Si-Si oxidation in the Si(SiH3)2F-SiH3 silicon cluster model by H2SO5(aq), microsolvated by 3 additional waters, 1 M etchant with its components preassociated, oxidation via a stepwise route / ωB97M-V/C-PCM//B3LYP-D4 (remark: this method missed its lab check; the vibrations don't confirm a saddle) / Gibbs energy of the first transition state relative to the separated reactants (Si-O forms and H transfer, 25 °C): 104.8 kJ/mol